First-principles data

When a top Zr atom (originally bonded to 6 F) carrying 1 TMEDA (TMEDA = tetramethylethylenediamine) on (100)-oriented β-ZrF4 surface (1.54 nm² surface cell) is calculated with r2SCAN+rVV10, the QTAIM charge of the Zr atom is 2.82 e, the sum of the Bader charges of the ligands is 0.30 e, the outward movement of the Zr atom is 0.29 Å, the shortest Zr–surface bond length is 2.10 Å and the remaining surface coordination of the Zr atom, ligands excluded is 5. We ran r2SCAN+rVV10 on a top Zr atom (originally bonded to 6 O) carrying 3 tfac (the surface has 3 H on its O atoms; tfac = trifluoroacetylacetonate) on unmodified (-111) face of monoclinic-phase ZrO2 (1.33 nm² surface cell) (remark: a state may be metastable; crowded by its periodic images) and found that its QTAIM charge of the Zr atom is 2.74 e, its sum of the Bader charges of the ligands is -2.34 e, its outward movement of the Zr atom is 0.51 Å, its shortest Zr–surface bond length is 2.07 Å and its remaining surface coordination of the Zr atom, ligands excluded is 6. When the added Zr atom (originally bonded to 6 F) carrying 2 acac (the surface has 2 F fewer) on β-ZrF4(100) with one added ZrF4 unit (1.54 nm² cell) is calculated with r2SCAN+rVV10, the QTAIM charge of the Zr atom is 2.79 e, the sum of the Bader charges of the ligands is -1.12 e, the outward movement of the Zr atom is 0.38 Å, the shortest Zr–surface bond length is 2.07 Å and the remaining surface coordination of the Zr atom, ligands excluded is 3.